Within DFT-PBEsol, the (001) surface of HfTiN (C2/m) (14.5 Å film) is found to have a surface formation energy of 2.1 J m-2.
Within r2SCAN+rVV10, the (100) surface of VPd2NiGe2 (P21/m) (12.4 Å film) (remark: doubtful: it includes the strain energy of another functional's geometry) is found to have a surface formation energy of 1.3 J m-2.
Within DFT (r2SCAN), a TiFe$_{2}$Al(110) slab (Fm$\bar{3}$m, no. 225) (6.1-Å-thick slab) (remark: doubtful) is found to have a surface formation energy of 2.2 J m-2.
Within CHGNet 0.3.0 (machine-learned potential), a Mg$_{2}$Tl(10$\bar{1}$0) slab (P$\bar{6}$2m, no. 189) (14.1-Å-thick slab) is found to have a surface formation energy of 0.2 J m-2.
a PtNi$_{2}$(100) slab (C2/m, no. 12) (11.6-Å-thick slab) was studied in DFT (r2SCAN), where its surface formation energy equals 2.2 J m-2.
The (010) surface of Mg2Ta2O7 (P-1) (15.4 Å film) was studied in MACE-MPA-0 (machine-learned potential), where its surface formation energy equals 0.9 J m-2.
a NiAgAl$_{3}$(11$\bar{2}$0) slab (R3m, no. 160) (4.2-Å-thick slab) was studied in BEEF-vdW (remark: doubtful: it includes the strain energy of another functional's geometry), where its surface formation energy equals 1.2 J m-2.
Within hybrid DFT (HSE06), a Ti$_{2}$WAl(110) slab (Fm$\bar{3}$m, no. 225) (6.7-Å-thick slab) (remark: doubtful: it includes the strain energy of another functional's geometry) is found to have a surface formation energy of 2.4 J m-2.